Calculated properties

Ca3IrGa3Ge2 (space group P-62m), recoil-free γ-ray resonance absorption by iridium-193 by r2SCAN -> quadrupole splitting ΔEQ of Ir -1.75 mm/s, electric field gradient Vzz at Ir -11.4 ×10²¹ V/m², electric field gradient asymmetry η at the iridium nucleus 0.00
YZn3N3 (space group P6_3/mmc) by GW (G0W0 from r2SCAN) -> calculated band gap 2.02 eV
InCrF6 (space group C2/m) by r2SCAN with spin–orbit coupling -> orbital moment of Cr with magnetisation in the [1 0 −0.72] direction -0.026 Bohr magnetons
orthorhombic silicon phosphide (space group Cmc2_1) by r2SCAN with spin–orbit coupling -> intrinsic Seebeck coefficient at 600 K -663 μV/K
Sr3Ir2Sb4 (space group C2/m), 193Ir Mössbauer spectrum by r2SCAN+rVV10 -> quadrupole splitting ΔEQ of Ir -0.88 mm/s, electric field gradient Vzz at Ir -5.17 ×10²¹ V/m², electric field gradient asymmetry η at the iridium nucleus 0.84
LiHC2O2 (space group P-1), hole carriers by HSE06 with spin–orbit coupling -> highest power factor normalised by the relaxation time at 300 K 18 ×10¹⁰ W/(m K² s), highest power factor normalised by the relaxation time at 600 K 26 ×10¹⁰ W/(m K² s), highest power factor normalised by the relaxation time at 900 K 29 ×10¹⁰ W/(m K² s)
NiPt6Sn (space group P4/mmm) by r2SCAN with spin–orbit coupling -> magnetocrystalline anisotropy constant 0.039 MJ/m³, magnetic anisotropy energy (MAE) 0.030 meV per magnetic atom
3R-molybdenum disulphide (space group R3m), substitutional rhenium impurity at the molybdenum site by HSE06 -> E(0/+1) - E_VBM 0.98 eV, donor ionization energy (0/+1) 0.30 eV
Co2P5O16 (space group P2/c) by r2SCAN+U shifted to the HSE06 gap -> direct absorption coefficient at 589 nm 14 per μm
P-4m2 Si3Ge(112) [diamond structure (110)] on I-42d CuGaS2(110) by r2SCAN+rVV10 (remark: not checked against measurements) -> valence-band edge of Si3Ge above that of CuGaS2 0.63 eV, conduction-band edge of Si3Ge above that of CuGaS2 -0.20 eV
HoTl (110)/BiF3 (010) Schottky contact by r2SCAN+rVV10 with HSE06 band edges (remark: this method failed a lab check: a barrier's change between two metals on one substrate; 4f levels left out) -> ΦBn 0.06 eV
CsCrP2S7 (space group C2), at T = 300 K by r2SCAN -> median group velocity vg of the heat carriers in the most thermally resistive direction 0.87 km/s
Ba8SrAu4 (space group C2/m) by r2SCAN -> electric field gradient Vzz at Sr 1.16 ×10²¹ V/m², electric field gradient asymmetry η at the strontium nucleus 0.43, magnitude of CQ(Sr) 8.53 MHz, highest NQR transition frequency for Sr 1.40 MHz
PdAu2Sb4 (space group C2/m), recoil-free γ-ray resonance absorption by gold-197 by r2SCAN -> quadrupole splitting ΔEQ of Au 0.98 mm/s, electric field gradient Vzz at Au 8.81 ×10²¹ V/m², electric field gradient asymmetry η at the gold nucleus 0.57
Al3O3(PO4) (space group R3m) by r2SCAN (remark: signs depend on the cell's orientation) -> Pockels coefficient r33 -0.27 pm/V
Ag2MgCr2O8 (space group Amm2) by r2SCAN -> Ag a-axis RMS displacement at 298 K 0.138 angstrom, Ag rms displacement from equilibrium along b, ⟨u_b²⟩^(1/2), at 298 K 0.131 angstrom, root-mean-square displacement of silver along the c axis at 298 K 0.121 angstrom, Mg a-axis RMS displacement at 298 K 0.103 angstrom, Mg rms displacement from equilibrium along b, ⟨u_b²⟩^(1/2), at 298 K 0.190 angstrom, root-mean-square displacement of magnesium along the c axis at 298 K 0.113 angstrom
Nb2Co3Ir (space group P6_3/mmc) by r2SCAN -> electric field gradient asymmetry η at the niobium nucleus 0.44, electric field gradient asymmetry η at the cobalt nucleus 0.19
sodium gallate (space group Pna2_1), substitutional magnesium impurity at the gallium site, under the most favorable growth conditions for the defect by r2SCAN with HSE06 band edges (remark: further charges may be stable) -> charge-state 0 formation energy (EF at the VB maximum) 1.42 eV
trivanadium heptoxide (space group P2_1) by r2SCAN+U -> net magnetization 0.10 μB per atom
Mg2NiIr3Ge4 (space group P-4m2) by r2SCAN -> magnitude of CQ(Ni) 0.612 MHz, highest NQR transition frequency for Ni 0.306 MHz
Sb2Te2Se (space group R3m), n-type carriers by HSE06 with spin–orbit coupling -> maximum power factor per unit relaxation time (PF/τ) for Seebeck magnitudes ≥ 100 μV/K at 300 K 3.6 ×10¹⁰ W/(m K² s), maximum power factor per unit relaxation time (PF/τ) for Seebeck magnitudes ≥ 100 μV/K at 600 K 52 ×10¹⁰ W/(m K² s)
Rb2CuAuBr2Cl4 (space group I4/mmm) by r2SCAN+rVV10 shifted to the HSE06 gap -> direct absorption coefficient at 589 nm 36 per μm
GeAs2Te4 (space group R-3m) by GW (G0W0 from HSE06) -> calculated band gap 0.40 eV
AlSnSe (space group R-3m), hole carriers by HSE06 with spin–orbit coupling -> Seebeck coefficient (1e+18 cm⁻³ doping, 300 K) -11 μV/K, Seebeck coefficient (1e+19 cm⁻³ doping, 300 K) -9 μV/K, Seebeck coefficient (1e+20 cm⁻³ doping, 300 K) 15 μV/K, Seebeck coefficient (1e+21 cm⁻³ doping, 300 K) 7 μV/K
wurtsalt ZnZrN2 (space group P3m1), Nb on Zr's site, in equilibrium with the phases into which the crystal would decompose by r2SCAN with HSE06 band edges (remark: further charges may be stable) -> midgap formation energy 0.42 eV
YCoNiSi2 (space group I-4m2) by r2SCAN with spin–orbit coupling -> magnetocrystalline anisotropy constant -0.24 MJ/m³, magnetic anisotropy energy (MAE) -0.11 meV per magnetic atom
Cs8Ag2HgO (space group P-1) by r2SCAN -> electric field gradient Vzz at O -0.92 ×10²¹ V/m², electric field gradient asymmetry η at the oxygen nucleus 0.69, magnitude of CQ(O) 0.567 MHz, highest NQR transition frequency for O 0.158 MHz
scheelite LuNbO4 (space group I41/a), Lu vacancy by r2SCAN with HSE06 band edges (remark: further charges may be stable) -> E(+1/+2) - E_VBM 1.16 eV, E_CBM - E(+1/+2) 4.19 eV, E(0/+1) - E_VBM 1.18 eV, donor ionization energy (0/+1) 4.17 eV, acceptor ionization energy (−1/0) 1.20 eV, E_CBM - E(−1/0) 4.16 eV
GaN covered by amorphous Ti0.8Y0.2O1.9 by r2SCAN with hybrid band edges (remark: a learned potential made the glass; this method failed a lab check: barrier for electrons) -> conduction-band edge of Ti0.8Y0.2O1.9 above that of GaN 0.758 eV
Ca2Fe5B4 (space group Fmmm) by r2SCAN with spin–orbit coupling -> magnetocrystalline anisotropy constant 0.43 MJ/m³, magnetic anisotropy energy (MAE) 0.071 meV per magnetic atom, magnetocrystalline anisotropy field μ₀H_A 3.0 T, magnetic hardness parameter κ 2.04, theoretical (BH)_max 26 kJ/m³
CsPuSeF2 (space group Cmcm) by r2SCAN+rVV10 -> 5p orbital population per Cs atom (occupied states) 5.9, DOS-weighted average of E − EF over occupied Cs 5p states -8.75 eV, 6d orbital population per Pu atom (occupied states) 1.4, DOS-weighted average of E − EF over occupied Pu 6d states -4.14 eV, 5f orbital population per Pu atom (occupied states) 5.2, DOS-weighted average of E − EF over occupied Pu 5f states -1.23 eV
SrPd4Au2 (space group I4/mmm), recoil-free γ-ray resonance absorption by gold-197 by r2SCAN -> quadrupole splitting ΔEQ of Au -0.80 mm/s, electric field gradient Vzz at Au -7.55 ×10²¹ V/m², electric field gradient asymmetry η at the gold nucleus 0.00